At the r2SCAN+rVV10 level, Rb2BaMgBr6 [Fm-3m] shows a formation energy of -2.0 eV per atom.
At the r2SCAN+rVV10 level, ThCuPO [P4/nmm] shows a formation energy of -2.2 eV per atom.
According to r²SCAN, La5S4Cl [I4/m] has a formation energy of -2.3 eV per atom.
According to PBE, MgNiSb [Pnma] has a formation energy of -0.3 eV per atom.
According to r²SCAN, KCr2F6 [P4/mmm] has a formation energy of -3.0 eV per atom.
At the r2SCAN+rVV10 level, Zr2Br3Cl [Cm] shows a formation energy of -1.6 eV per atom.
At the r2SCAN+rVV10 level, Mo3TlSb3 [P63/m] (spin-unpolarized) shows a formation energy of 0.1 eV per atom.
At the r²SCAN level, MgBe2O3 [Cmc21] shows a formation energy of -2.9 eV per atom.
According to r²SCAN, CsUTaS6 [Cmme] has a formation energy of -1.1 eV per atom.
According to r2SCAN+rVV10, In2TaNb2S6 [R32] has a formation energy of -1.1 eV per atom.
At the r2SCAN+U level, Rb7V2Cl4F7 [I4/mmm] shows a formation energy of -2.7 eV per atom.
According to r2SCAN+rVV10, NaSc2InS4 [P2/m] has a formation energy of -1.7 eV per atom.
At the r²SCAN level, Ba3La2Al2O7(O2)2 [I4/mmm] shows a formation energy of -3.0 eV per atom.
According to r2SCAN+U, Li2Fe3RuO8 [C2/m] has a formation energy of -1.7 eV per atom.
According to r²SCAN, Lu2Hf4O11 [C2/m] has a formation energy of -3.8 eV per atom.
At the HSEsol level, Rb2LiAs7 [Cm] shows a formation energy of -0.4 eV per atom.